First-principles data

## argutite (germanium dioxide), iron substituting for germanium (Fe_{Ge}), charge -1, spin 5/2, about D2h symmetry, nucleus: O with 2 Ge at 1.84 to 1.85 Å and 1 Fe at 1.96 Å, 1.96 Å from the atom with the most spin, mean of 4 alike
HSE06 hybrid DFT results
remark: the sign means little, as η is near 1
¹⁷O nuclear quadrupole coupling e²Qq/h: 6.39 MHz
EFG asymmetry parameter η: 0.92

## 4H-SiC (P63mc), As on Si's site next to a vacancy of Si, on the hexagonal site of Si and the quasi-cubic site of Si, net spin 3 μB at charge 0 and 2 μB at charge -1, in a metastable form at charge -1
DD-r2SCAN results
remark: the same atoms are lower as another defect; the spin is unsure; such values missed their lab check
vertical PL energy, conduction band electron captured by the defect at q = 0: 1.12 eV
vertical photoionization energy for electron emission from charge state -1: 1.77 eV
vertical emission energy for radiative hole capture at charge state -1: 1.73 eV
E_opt (vertical), hole photoionization to the valence band from charge 0: 2.38 eV

## SiCl4 adsorbed on Si-terminated CoSi2(111) precovered with 3.4 (Cp) per nm², 1.49 nm² cell
rev-vdW-DF2 results
remark: this method missed its lab check on clean surfaces; the search may have missed a lower arrangement of the layer; the clean surface's cell may differ in width
adsorption energy penalty vs. the clean surface (positive = weaker binding): -0.02 eV

## monoclinic zirconia, vacancy-yttrium pair (Va_{O}–Y_{Zr}), charge 0, spin 1/2, on the O site with 3 Zr at a mean 2.09 Å, about C1 symmetry, nucleus: Zr with 6 O at 2.04 to 2.26 Å, with the most spin
PBEsol on HSE06 geometries results
N↑ − N↓ in the atom's Voronoi cell: 0.291 electrons

## amorphous Ga-Zn oxide (Ga:Zn = 1:1), Zn atom (bonded to 4 O; 3.76 Å from the defect) at interstitial H (charge -1; as H on metal; nearest metals Zn at 1.6 Å, Zn at 2.0 Å, Zn at 3.2 Å, Ga at 3.2 Å and Zn at 3.5 Å)
HSE06 on r2SCAN geometries results
remark: such values missed their lab check; a learned potential made the glass; usually not the lowest form at this charge
nuclear quadrupole coupling constant C_Q of ⁶⁷Zn: 21.0 MHz

## polar orthorhombic HfO2 (space group 29) with a cation-site Sn fraction of 6.25%, (111) epitaxial film, -2% biaxial strain, alloy modeled by one Hf30Sn2O64 SQS, polarization reversal of 32 formula units along the lowest path found without constraints
DFT (PBEsol) results
remark: not checked against measurements
energy barrier for polarization reversal: 26.1 meV per formula unit

## amorphous Si2N2O with surface concentrations [NH2] = 1.7 nm⁻², [OH] = 3.4 nm⁻² and [NH] = 3.4 nm⁻², etch step (*N)(*O)2Si(NH2) + H2O(g) → (*N)(*O)2Si(OH) + NH3(g) (H2O replacing NH2), Si site with initial bond lengths Si-O 1.63, 1.64 Å and Si-N 1.71, 1.72 Å, breaking the 1.71 Å bond, 1.18 nm² cell
r2SCAN+rVV10 results
remark: not checked against measurements; one patch of a glass that a learned potential made; one site of one small amorphous model; the surface is metastable, as it has a lower form
ΔE_ads prior to reaction (< 0 when bound): -0.91 eV
rxn energy (sep. reactants → sep. products, best site found): -0.50 eV

## tungsten (Im-3m), ordered substitutional alloy with Ca occupying 1/16 of the W sites, uncharged W15Ca ordered cell, symmetry Pm-3m, pulled along [100] under uniaxial stress
r2SCAN meta-GGA results
bond length d of the most stretched W–W pair at a tensile strain of 12.5%: 3.729 Å
bond length d of the most stretched W–W pair at a tensile strain of 15%: 3.852 Å
bond length d of the most stretched W–W pair at a tensile strain of 17.5%: 3.978 Å